{"compound": "a Si vacancy with added H near the interface of pseudomorphic Si0.75Ge0.25 on Si(001)", "system": "3.4 Å into the Si0.75Ge0.25 from interface 1", "method": "hybrid DFT (HSE06)", "remark": "one site in one model; one charge is only metastable; this method missed its lab check", "(+1/0) charge transition level above the VBM of Si₀.₇₅Ge₀.₂₅ [eV]": -0.05, "(-1/-2) charge transition level above the VBM of Si₀.₇₅Ge₀.₂₅ [eV]": 1.23}
{"compound": "Ge monovacancy in the vicinity of the Si₀.₇₅Ge₀.₂₅(110)/SiO₂ interface with Si₀.₇₅Ge₀.₂₅ epitaxially strained to Si", "system": "in the Si₀.₇₅Ge₀.₂₅, 6.5 Å away from interface 2, site bonded to 1 germanium and 3 silicon atoms", "method": "TASK", "remark": "one site in one model; includes a wider rearrangement of the stack; the same calculation in HSE06 missed its lab check", "(0/-1) charge transition level above the VBM of Si₀.₇₅Ge₀.₂₅ [eV]": 0.33, "(-1/-2) charge transition level above the VBM of Si₀.₇₅Ge₀.₂₅ [eV]": 0.60}